{"formula": "interface between Gd and Cd2SeTe(110)", "xc": "r2SCAN with HSE06 band edges", "remark": "this method failed a lab check: a barrier's change between two contacts on one III–V crystal; this method failed a lab check: a barrier's change between two nitrides or other such compounds on Si or Ge; 4f levels left out", "electron Schottky barrier [eV]": -0.342, "hole Schottky barrier [eV]": 1.44}
{"formula": "V3Re4Co", "sg": "No. 229", "xc": "DFT-r2SCAN", "E_form [eV/atom]": -0.23}
{"formula": "cubic BaO(100) with a tetragonal MnIr(112) overlayer", "xc": "r2SCAN+rVV10", "shortest nearest-neighbour distance across the interface [Å]": 1.99, "interface dipole [eV]": 3.07}
{"formula": "LaY2BiTa2O12", "sg": "No. 15", "xc": "DFT-r2SCAN", "mass density [g/cc]": 7.59, "decomposition energy ΔE_d (compound minus competing phases) [meV/atom]": 33, "cohesion energy [eV/atom]": 6.65}
{"formula": "rhombohedral MgTiO3(01-12) with a rhombohedral MgPdF6(01-12) overlayer", "xc": "r2SCAN+rVV10", "ideal work of separation [J/m^2]": 1.00, "shortest nearest-neighbour distance across the interface [Å]": 2.03, "interface dipole [eV]": 1.64}
{"formula": "cubic FeCo(110)/cubic SrF2(111) Schottky contact, lattice match 2", "xc": "r2SCAN+rVV10 with HSE06 band edges", "remark": "this method failed a lab check: a barrier's change between two metals on one substrate", "electron Schottky barrier [eV]": 3.15, "hole Schottky barrier [eV]": 5.92}
{"formula": "rhombohedral SrSn2As2(0001)/rhombohedral BaGeF6(11-20) Schottky contact", "xc": "r2SCAN+rVV10 with HSE06 band edges", "remark": "this method failed a lab check: a barrier's change between two metals on one substrate", "electron Schottky barrier [eV]": 1.55, "hole Schottky barrier [eV]": 7.01}
{"formula": "TiSe2/1L WSSe (Se side down) contact", "xc": "r2SCAN+rVV10 with HSE06 band edges", "remark": "this method failed a lab check: a barrier's change between two contacts, against spectra", "electron Schottky barrier [eV]": 1.92, "hole Schottky barrier [eV]": 0.0134}
{"formula": "cubic CaSe(100) with a hexagonal NbN(10-10) overlayer, lattice match 2", "xc": "r2SCAN+rVV10", "shortest nearest-neighbour distance across the interface [Å]": 2.95, "interface dipole [eV]": 0.703}
{"formula": "hexagonal Pt2Ge(10-10)/cubic BaO(100) Schottky contact", "xc": "r2SCAN+rVV10 with HSE06 band edges", "remark": "this method failed a lab check: a barrier's change between two metals on one substrate", "electron Schottky barrier [eV]": 1.51, "hole Schottky barrier [eV]": 1.72}
{"formula": "Hf3P", "sg": "No. 82", "case": "(100) surface", "xc": "DFT-r2SCAN", "work function [eV]": 3.45}
{"formula": "orthorhombic MgGeN2(120) with an α-Ti3AlC2(0001) overlayer", "xc": "r2SCAN+rVV10", "remark": "this method failed a lab check: work of separation", "ideal work of separation [J/m^2]": 3.68}
{"formula": "cubic PbS(100) with a rock-salt KI(110) overlayer", "xc": "r2SCAN+rVV10", "ideal work of separation [J/m^2]": 0.316, "shortest nearest-neighbour distance across the interface [Å]": 3.20, "interface dipole [eV]": -0.399}
{"formula": "bilayer with In2Se3-oct on top of GaSe", "xc": "r2SCAN+rVV10", "binding energy per unit area [meV/Å²]": 12.5, "interlayer spacing [Å]": 3.50, "interface dipole [eV]": 0.161}
{"formula": "cubic GaAs(111)B with a cubic SrF2(111) overlayer, lattice match 2", "xc": "r2SCAN+rVV10", "ideal work of separation [J/m^2]": 0.420, "shortest nearest-neighbour distance across the interface [Å]": 1.93, "interface dipole [eV]": -0.689}
{"formula": "Tl(0001)/1L MoSe2 contact", "xc": "r2SCAN+rVV10 with HSE06 band edges", "remark": "this method failed a lab check: a barrier's change between two contacts, against spectra", "electron Schottky barrier [eV]": 0.335, "hole Schottky barrier [eV]": 1.47}
{"formula": "orthorhombic FeAl3Si2(110) with a bcc Mo(110) overlayer", "xc": "r2SCAN+rVV10", "ideal work of separation [J/m^2]": 3.87, "shortest nearest-neighbour distance across the interface [Å]": 2.47, "work function of Mo minus that of FeAl3Si2 [eV]": 0.255}
{"formula": "interface between PtSi and BeTe(001)", "xc": "r2SCAN with HSE06 band edges", "remark": "this method failed a lab check: a barrier's change between two contacts on one III–V crystal; this method failed a lab check: a barrier's change between two nitrides or other such compounds on Si or Ge", "electron Schottky barrier [eV]": 2.01, "hole Schottky barrier [eV]": 0.395}
{"formula": "zinc-blende AlSb(100) with a cubic TiN(100) overlayer, lattice match 2", "xc": "r2SCAN+rVV10", "shortest nearest-neighbour distance across the interface [Å]": 1.91, "interface dipole [eV]": -2.06}
{"formula": "Fm-3m NbC(100) on P63mc AlN(10-10)", "xc": "r2SCAN+rVV10 with HSE06 band edges", "remark": "this method failed a lab check: a barrier's change between two metals on one substrate", "electron Schottky barrier [eV]": 3.02, "hole Schottky barrier [eV]": 2.62}
{"formula": "Ti8Ga4N", "sg": "Pmmm", "xc": "DFT-r2SCAN", "E_form [eV/atom]": -0.66}
{"formula": "BaCdAsF", "sg": "P4/nmm", "xc": "r2SCAN+rVV10", "bulk modulus B [GPa]": 53}
{"formula": "I4/mmm La2BiO2(103) on Fd-3m Si(110), fit 4", "xc": "r2SCAN+rVV10", "shortest nearest-neighbour distance across the interface [Å]": 1.70, "interface dipole [eV]": -1.41}
{"formula": "TaN", "sg": "No. 189", "xc": "DFT-r2SCAN", "energy released upon reaction with solid Ni [eV per Ni atom]": 0.00, "relative mass increase Δm/m_0 for the first Ni uptake step [%]": 0.0}
{"formula": "cubic ZnSe(110) with a tetragonal InGaSb2(100) [zincblende (110)] overlayer", "xc": "r2SCAN+rVV10", "ideal work of separation [J/m^2]": 0.367, "shortest nearest-neighbour distance across the interface [Å]": 2.58, "interface dipole [eV]": -0.325}
{"formula": "In0.375Al0.625P0.9375Sb0.0625/Zn0.6875Mg0.3125S0.125Se0.875, strained to GaAs (110)", "xc": "HSE06+SOC", "E_v(In0.375Al0.625P0.9375Sb0.0625) - E_v(Zn0.6875Mg0.3125S0.125Se0.875) [eV]": 0.776, "theoretical energy gap of In0.375Al0.625P0.9375Sb0.0625 [eV]": 1.91, "theoretical energy gap of Zn0.6875Mg0.3125S0.125Se0.875 [eV]": 2.68}
{"formula": "c-BN(110) with an orthorhombic TiSi(001) overlayer", "xc": "r2SCAN+rVV10", "shortest nearest-neighbour distance across the interface [Å]": 2.04, "interface dipole [eV]": -1.19}
{"formula": "Cu(001) deposited on Nb2C(01−11)", "xc": "r2SCAN+rVV10", "ideal work of separation [J/m^2]": 3.36, "metal–substrate work of adhesion W_a (not exceeding 2σ_metal) [J/m^2]": 3.36, "contact angle [°]": 48.6, "interfacial separation [Å]": 1.99}
{"formula": "GaAs/ZnSeTe (62.5% Te), strained to In0.3125Ga0.6875As (110)", "xc": "HSE06+SOC", "E_v(GaAs) - E_v(ZnSe0.375Te0.625) [eV]": 0.235, "theoretical energy gap of GaAs [eV]": 0.852, "theoretical energy gap of ZnSe0.375Te0.625 [eV]": 1.84}
{"formula": "rock-salt LiF(100) with a δ-NbN(100) overlayer", "xc": "r2SCAN+rVV10", "remark": "this method failed a lab check: work of separation", "ideal work of separation [J/m^2]": 0.445}
{"formula": "interface between Er and CdS(000-1)", "xc": "DFT-r2SCAN", "interfacial energy [J/m^2]": -4.59}
{"formula": "pyrite-type CuS2(110)/cubic Li2Te(110) Schottky contact, lattice match 2", "xc": "r2SCAN+rVV10 with HSE06 band edges", "remark": "this method failed a lab check: a barrier's change between two metals on one substrate", "electron Schottky barrier [eV]": 1.91, "hole Schottky barrier [eV]": 1.01}